Simulation summary

triclinic ordered Mg0.625Zn0.375Se0.75Te0.25 (P1), P1 ordering, 54% unlike pairs; LDA; density 4.260 g/cm^3; average nearest-neighbor distance 2.491 Å; unit cell dimension a 7.964 Å; cell length b 7.965 Å; lattice parameter c 8.308 Å
rhombohedral CaSc2ZrO6 (R32); GGA-PBE; density 4.168 g/cm^3; average nearest-neighbor distance 2.044 Å; unit cell dimension a 5.622 Å; lattice parameter c 13.85 Å; mean distance between the zirconium site and the 3 closest atoms 1.996 Å
tetragonal Cd4SnS3Te2 (I4mm); r²SCAN; density 6.188 g/cm^3; average nearest-neighbor distance 2.672 Å; unit cell dimension a 4.161 Å; lattice parameter c 28.51 Å; mean distance between the cadmium site and the 6 closest atoms 2.899 Å
orthorhombic Pb2NbSnO6 (Pmm2); GGA-PBEsol; density 8.664 g/cm^3; average nearest-neighbor distance 2.106 Å; unit cell dimension a 4.092 Å; cell length b 8.179 Å; lattice parameter c 4.135 Å; mean distance between the niobium site and the 5 closest atoms 2.000 Å
monoclinic PbSi5 (P2/m); GGA-PBE; density 4.160 g/cm^3; average nearest-neighbor distance 2.419 Å; unit cell dimension a 5.712 Å; cell length b 4.007 Å; lattice parameter c 12.13 Å; β (conventional cell) 90.34 °
trigonal LiCu2 (P-3m1); GGA-PBE; density 5.905 g/cm^3; average nearest-neighbor distance 2.595 Å; unit cell dimension a 2.599 Å; lattice parameter c 6.442 Å; mean distance between the copper site and the 12 closest atoms 2.606 Å
rhombohedral CaHfH6 (R-3m); GGA-PBE; density 6.107 g/cm^3; average nearest-neighbor distance 1.994 Å; unit cell dimension a 3.462 Å; lattice parameter c 17.65 Å; mean distance between the calcium site and the 14 closest atoms 2.393 Å
CuPbAl2S5 (P3m1); rev-vdW-DF2; density 4.768 g/cm^3; average nearest-neighbor distance 2.469 Å; unit cell dimension a 3.574 Å; lattice parameter c 15.27 Å; mean distance between the lead site and the 6 closest atoms 2.924 Å
cubic Co3ZnN (Pm-3m), ferromagnetic (111) sheets with alternating magnetization; GGA-PBE; density 8.246 g/cm^3; average nearest-neighbor distance 2.014 Å
PtNiSi (P63/mmc); GGA-PBEsol; density 12.59 g/cm^3; average nearest-neighbor distance 2.421 Å; unit cell dimension a 3.980 Å; lattice parameter c 5.421 Å; mean distance between the platinum site and the 14 closest atoms 2.674 Å
zinc-blende SiC, under biaxial strain of -3% in the (001) plane; GGA-PBE; density 3.305 g/cm^3; average nearest-neighbor distance 1.871 Å; smallest first-neighbour distance of carbon 1.871 Å; distance from C to its farthest first-shell neighbor 1.871 Å; (001) out-of-plane strain 1.930 % [lab value: unstrained SiC (3C, F-43m): density = 3.2 g/cm³ (300 K)]
HfNbCN (P4/mmm); GGA-PBEsol; density 11.02 g/cm^3; average nearest-neighbor distance 2.230 Å; unit cell dimension a 3.153 Å; lattice parameter c 4.506 Å; mean distance between the hafnium site and the 6 closest atoms 2.237 Å
monoclinic WV3O8 (C2/m); r²SCAN; density 6.196 g/cm^3; average nearest-neighbor distance 1.932 Å; unit cell dimension a 9.248 Å; cell length b 5.833 Å; lattice parameter c 4.618 Å; β (conventional cell) 90.90 °
rhombohedral Pb2ZrNbO6 (R3m); GGA-PBEsol; density 8.340 g/cm^3; average nearest-neighbor distance 2.131 Å; unit cell dimension a 5.776 Å; lattice parameter c 14.36 Å; minimum distance from Pb to any other atom 2.589 Å
orthorhombic Sc2SiO5 (Cmc2_1); GGA-PBEsol; density 3.628 g/cm^3; average nearest-neighbor distance 1.847 Å; unit cell dimension a 3.724 Å; cell length b 9.884 Å; lattice parameter c 9.847 Å; mean distance between the silicon site and the 6 closest atoms 1.835 Å [lab value: Sc2SiO5 (monoclinic C2/c): density = 3.52 g/cm³ (single crystal)]
SnC (R-3m); LDA; density 6.750 g/cm^3; average nearest-neighbor distance 1.862 Å; unit cell dimension a 3.509 Å; lattice parameter c 18.09 Å; mean distance between the tin site and the 3 closest atoms 2.197 Å
zinc-blende InSb (F-43m); GGA-PBEsol; density 5.690 g/cm^3; average nearest-neighbor distance 2.820 Å; unit cell dimension a 6.512 Å; mean distance between the antimony site and the 4 closest atoms 2.820 Å [lab value: density = 5.77 g/cm³ (300 K), a = 6.479 Å (cubic)]
tetragonal Ba2SnPbO6 (P4/mmm); GGA-PBEsol; density 7.724 g/cm^3; average nearest-neighbor distance 2.254 Å; unit cell dimension a 4.213 Å; lattice parameter c 8.436 Å; mean distance between the tin site and the 4 closest atoms 2.073 Å
Mg4ZrSiO8 (C2/m); GGA-PBEsol; density 3.801 g/cm^3; average nearest-neighbor distance 1.901 Å; unit cell dimension a 10.36 Å; cell length b 5.924 Å; lattice parameter c 6.006 Å; β (conventional cell) 125.2 °
rhombohedral PbSc2B2S7 (R32); r²SCAN; density 2.516 g/cm^3; average nearest-neighbor distance 2.039 Å; unit cell dimension a 6.236 Å; lattice parameter c 31.93 Å; d_avg (S site to first-shell neighbours) 1.944 Å
CuAu-ordered AlGaN2 (P-4m2); LDA; density 4.845 g/cm^3; average nearest-neighbor distance 1.896 Å; unit cell dimension a 3.120 Å; lattice parameter c 4.391 Å; mean distance between the aluminum site and the 4 closest atoms 1.883 Å
orthorhombic Ta3Hf4ZrSi8 (Pmm2); GGA-PBE; density 9.577 g/cm^3; average nearest-neighbor distance 2.668 Å; unit cell dimension a 3.763 Å; cell length b 7.597 Å; lattice parameter c 9.537 Å; mean distance between the zirconium site and the 10 closest atoms 2.930 Å
rhombohedral AgMo3 (R-3m); GGA-PBE; density 10.10 g/cm^3; average nearest-neighbor distance 2.758 Å; unit cell dimension a 4.509 Å; lattice parameter c 11.08 Å; mean distance between the silver site and the 8 closest atoms 2.764 Å
tetragonal Pb2HfNbO6 (P4/mmm); GGA-PBEsol; density 9.601 g/cm^3; average nearest-neighbor distance 2.194 Å; unit cell dimension a 4.071 Å; lattice parameter c 8.158 Å; mean distance between the niobium site and the 6 closest atoms 2.026 Å